crystal  space group  system  theory  result
molybdenum dinitride  P6̄m2  O_N defect  the study of a defect (r2SCAN, against HSE06's band edges)  defect formation energy at mid-gap under the most favorable growth conditions 2.28 eV
ordered AgInTe₁.₅Se₀.₅  C2  Oᵢ defect  the study of a defect (r2SCAN+rVV10, against HSE06's band edges)  defect formation energy at mid-gap under the most favorable growth conditions 1.70 eV; interstitial E_f at EF = Eg/2 (elemental chemical potential) -0.70 eV
Al₁₇N₃O₂₁  P1  Co_Al defect  the study of a defect (r2SCAN, against HSE06's band edges, with one trapped carrier's self-interaction removed)  defect formation energy at mid-gap under the most favorable growth conditions 2.20 eV
2H-tungsten diselenide  P6₃/mmc  Ta_W defect  the study of a defect (r2SCAN+rVV10, against HSE06's band edges)  defect formation energy at mid-gap under the most favorable growth conditions -0.41 eV
sodium tetrabromogallate  Pnma  Hᵢ defect  the study of a defect (r2SCAN+rVV10, against HSE06's band edges)  defect formation energy at mid-gap under the most favorable growth conditions 2.00 eV
aluminum nitride  -  Zn_Al defect  the study of a defect (r2SCAN, against HSE06's band edges, with one trapped carrier's self-interaction removed)  defect formation energy at mid-gap under the most favorable growth conditions 1.13 eV
defect chalcopyrite Al₂HgTe₄  -  Be_Al defect  the study of a defect (r2SCAN+rVV10, against HSE06's band edges, with one trapped carrier's self-interaction removed)  defect formation energy at mid-gap under the most favorable growth conditions 0.25 eV
ordered Ge₀.₅Si₀.₅S₂  I4̄  Al_Si defect  the study of a defect (r2SCAN, against HSE06's band edges, with one trapped carrier's self-interaction removed)  defect formation energy at mid-gap under the most favorable growth conditions 0.32 eV
ordered Hg₀.₄Cd₀.₆Se₀.₂S₀.₈  I4̄m2  P_S defect  the study of a defect (r2SCAN+rVV10, against HSE06's band edges, with one trapped carrier's self-interaction removed)  defect formation energy at mid-gap under the most favorable growth conditions 1.50 eV
BeS₄Zn₃  R3m  Pᵢ defect  the study of a defect (r2SCAN, against HSE06's band edges)  defect formation energy at mid-gap under the most favorable growth conditions 2.88 eV; interstitial E_f at EF = Eg/2 (elemental chemical potential) 2.88 eV
β-Si3N4  P63/m  interstitial O  the study of a defect (r2SCAN, against HSE06's band edges)  defect formation energy at mid-gap under the most favorable growth conditions 4.81 eV; interstitial E_f at EF = Eg/2 (elemental chemical potential) 0.95 eV
germanium nitride  P31c  Sc_Ge defect  the study of a defect (r2SCAN, against HSE06's band edges, with one trapped carrier's self-interaction removed)  defect formation energy at mid-gap under the most favorable growth conditions 2.05 eV
ordered Ba₀.₅Sr₀.₅O  R3̄m  Fᵢ defect  the study of a defect (r2SCAN, against HSE06's band edges, with one trapped carrier's self-interaction removed)  defect formation energy at mid-gap under the most favorable growth conditions 1.53 eV; interstitial E_f at EF = Eg/2 (elemental chemical potential) -2.54 eV
AsMg₂N₃  Cmc2₁  Sᵢ defect  the study of a defect (r2SCAN, against HSE06's band edges)  defect formation energy at mid-gap under the most favorable growth conditions 5.47 eV; interstitial E_f at EF = Eg/2 (elemental chemical potential) 3.45 eV
ordered InSb₀.₅As₀.₅  P4̄m2  Sn_As defect  the study of a defect (r2SCAN+rVV10, against HSE06's band edges)  defect formation energy at mid-gap under the most favorable growth conditions 0.68 eV
ordered Hg₀.₂₅Zn₀.₇₅O  Pmn2₁  N_O defect  the study of a defect (r2SCAN, against HSE06's band edges)  defect formation energy at mid-gap under the most favorable growth conditions 4.53 eV; ΔHf of the defect at EF = E_VBM + Eg/2 on its energetically preferred site, in its most favorable growth limit 4.50 eV